Calculated properties

InGa3N2Sb2 [Cm] by r²SCAN → formation energy 0.0 eV per atom
ullmannite nickel antimony sulfide by DFT-LDA (remark: doubtful: it includes the strain energy of another functional's geometry) → formation energy -0.4 eV per atom
CuAg3Si2S2Se4 [P1] by GGA-PBEsol → formation energy -0.3 eV per atom
tetragonal Ca₂Mg₃InZn₈ [P4̄m2] by r²SCAN → formation energy -0.2 eV per atom
orthorhombic Sc₂ZnN [Cmcm] by GGA-PBEsol → formation energy -1.2 eV per atom
trigonal MnHfSb₂ [P3̄m1] by GGA-PBEsol → formation energy -0.2 eV per atom
monoclinic Y₄SnTe₄ [C2/m] by PET-OMat-S (machine-learned potential) → formation energy -1.3 eV per atom
rhombohedral Sc₂ZrN₂ [R3̄m] by r2SCAN+SOC (remark: doubtful: it includes the strain energy of another functional's geometry) → formation energy -1.7 eV per atom
orthorhombic La₂RhPdGe₄ [Amm2] by HSE (remark: doubtful: it includes the strain energy of another functional's geometry) → formation energy -1.0 eV per atom
In4Al3P5Sb2 [Cm] by SG4 → formation energy -0.2 eV per atom
monoclinic CsPbInBr₄Cl₂ [C2] by GGA-PBEsol → formation energy -1.3 eV per atom
monoclinic VSnPtSe₆ [Cm], 2D form, 1 ML by HSE06+D3(BJ) (remark: doubtful: it includes the strain energy of another functional's geometry) → formation energy -0.4 eV per atom